We ran PET-OMat corrected by r2SCAN on SmVO4 (space group P6222) (temperature: 1200) and found that its magnitude of the mean CLTE, 300 K to 1200 K is 4.6 10⁻⁶/K.
When LuCuMo2O8 (space group P-1) (temperature: 1200) is calculated with PET-MAD corrected by r2SCAN, the magnitude of the mean CLTE, 300 K to 1200 K is 12.0 10⁻⁶/K.
When Ba3Er4O9 (space group R32) is calculated with PET-OMat corrected by r2SCAN, the magnitude of the mean CLTE, 300 K to 1200 K is 11.1 10⁻⁶/K.